According to DFT-PBE, trigonal NdO3Y (P3m1) has a net spin moment of 0.60 μB per atom. At the LAK level, tetragonal Al2CoNi (P4/mmm) (-2.4% (110) biaxial strain) shows a net spin moment of 0.31 μB per atom. At the DFT (r2SCAN) level, monoclinic CrN3Ti2 (C2/m) shows a net spin moment of 0.24 μB per atom. At the DFT-PBEsol level, tetragonal FeMnO6Sr2 (P4/mmm) shows a net spin moment of 0.66 μB per atom. At the MS2 level, tetragonal CFeO2Sr (P4/mmm) (antiferromagnetic order between adjacent (110) planes) shows a net spin moment of 0.00 μB per atom. At the rev-vdW-DF2 level, hexagonal ReS4W (P-6m2) shows a net spin moment of 0.08 μB per atom. At the DFT-PBEsol level, monoclinic B4Fe3Mn (Pm) (+2% (001) biaxial strain) shows a net spin moment of 0.65 μB per atom. According to DFT-PBEsol, orthorhombic CoCu (Pmm2) (-0.75% (001) biaxial strain) has a net spin moment of 0.78 μB per atom. At the DFT-PBE level, orthorhombic Cr2FeMn3 (Amm2) shows a net spin moment of 0.00 μB per atom. At the DFT (r2SCAN) level, cementite (triiron carbide) (under uniaxial strain of +2% in the [001] direction) shows a net spin moment of 1.70 μB per atom. Experimentally, unstrained Fe3C (cementite, Pnma) has a saturation moment per atom of 1.2 μB (291 K, average per Fe atom at 18 C). According to DFT-PBEsol, cubic GaMnOsPt (F-43m) (remark: not the ground state) has a net spin moment of 0.99 μB per atom. At the DFT-PBEsol level, monoclinic Co5Pd3 (C2/m) (-4.5% [010] uniaxial strain, lateral dimensions fixed) shows a net spin moment of 1.20 μB per atom.